O vacancy plus Cl close to the interface between SiO2 and a polar face of GaN, 0.7 Å into amorphous SiO2 from interface 1 (Ga face, (0001), of GaN) | DFT-r2SCAN (remark: one site in one model; includes a wider rearrangement of the stack; the same calculation in HSE06 missed its lab check) | energy of the +1/-1 transition level relative to the valence-band edge of GaN 2.18 eV
Ga vacancy near the HfO2/GaN(0001) interface, 0.9 Å into the GaN from interface 1 (Ga-face (0001) GaN against HfO2), site bonded to 3 N + 1 O | TASK (remark: one site in one model; a metastable level in HSE06; the same calculation in HSE06 missed its lab check) | energy of the -1/-2 transition level relative to the valence-band edge of GaN 1.08 eV
Fe on Ga's site with added H near the interface of Si3N4 on the polar faces of GaN, 3.2 Å inside GaN from interface 1, Si3N4/GaN on the (0001) Ga face | DFT-HSE06 (remark: one site in one model; one charge is only metastable; its depth differs with its charge; not checked against measurements) | energy of the 0/-1 transition level relative to the valence-band edge of GaN 3.87 eV
an O vacancy with added H near the interface of Al2O3 on GaN(0001), 2.7 Å into the amorphous Al2O3 from interface 1, the Ga face, (0001), of GaN against Al2O3 | HISS (remark: one site in one model; includes a wider rearrangement of the stack; the same calculation in HSE06 missed its lab check) | energy of the +1/-1 transition level relative to the valence-band edge of GaN 3.98 eV
H interstitial near where Al2SiO5 meets the (0001) face of GaN, N-face (000-1) GaN against a-Al2SiO5, interface 2, 2.8 Å into the amorphous side, neighbours 1 O (charge +1) or 1 Al (charge -1) | TASK (remark: one site in one model; a metastable level in HSE06; not converged with the cell's size; the same calculation in HSE06 missed its lab check) | energy of the 0/-1 transition level relative to the valence-band edge of GaN 1.36 eV